| Formula | Space group | Case | Functional | Remark | Result |
|---|---|---|---|---|---|
| NaLi2S9 | Imm2 | - | HSEsol | - | volume 19.8 Å³/atom |
| AlGaLa | C2/m | - | MACE-MPA-0 (machine-learned potential) | - | shear modulus (Hill average) 31.19 GPa; Young's modulus (Hill average) 79.46 GPa; Poisson's ratio (Hill average) 0.274; longitudinal speed of sound in a polycrystal 4.250 km/s; transverse speed of sound in a polycrystal 2.373 km/s; elastic Debye temperature 274.4 K |
| Pd3Se2 | R32 | at 2.5 GPa | rSCAN | - | density of states within about 0.2 eV of the Fermi level 0.355 states/eV per atom |
| PtV | P4/mmm | - | r²SCAN+SOC | - | density of states within about 0.4 eV of the Fermi level 0.749 states/eV per atom |
| Ni2AuCd | P4/mmm | - | HSE06 | - | lowest optical phonon at the zone centre (negative if imaginary) 77.28 cm⁻¹ |
| titanium arsenide | P6̄m2 | -3% biaxial strain in the (0001) plane | AM05 | - | net magnetic moment 0.25 μB/atom |
| TiCsO₆I | P312 | -2% biaxial strain in the (0001) plane | r²SCAN+D3(BJ) | - | static dielectric constant 9.1 |
| In₂ZnTi | P4/mmm | on the lattice of ScZnIn2 | rMS-RPBEl | doubtful | mean Fermi velocity 5.403 10⁵ m/s |
| moncheite (platinum ditelluride) | - | +1.5% shear strain between [1-100] and [11-20] | PBEsol | - | density of states within about 0.2 eV of the Fermi level 0.418 states/eV per atom; mean Fermi velocity 5.803 10⁵ m/s; energy relative to the unstrained cell 0.982 meV/atom; shear stress 0.839 GPa |
| Cd₃MgS₃Se | P3m1 | +1.2% biaxial strain in the (0001) plane | AM05 | - | energy relative to the unstrained cell 1.961 meV/atom; mean in-plane stress, positive in tension 1.068 GPa |
| HfCu₂Sr₂Se₅ | C2/m | - | PBEsol | - | volume 22.4 Å³/atom |
| K₂RbGd₃S₆ | C2/m | - | HSE06 | - | transverse speed of sound in a polycrystal 2.565 km/s; elastic Debye temperature 281.6 K |